First-principles data

HSEsol gives Cs₂NaSb₇ (space group P1) a magnetic moment per atom of 0.00 μB/atom.